PBEsol on HSE06 geometries gives a Cd-on-Ga substitution neighboring a Zn-on-Ga substitution in GaN (charge -1, spin 1/2, about C1 symmetry, nucleus: Ga with 4 N at 1.92 to 1.96 Å, 3.54 Å from the atom with the most spin) (remark: the isotropic part lacks core polarization) a ⁶⁹Ga isotropic hyperfine coupling of -22.5 MHz and an anisotropic part (A∥ − a_iso)/2 of the ⁶⁹Ga hyperfine interaction of 0.64 MHz.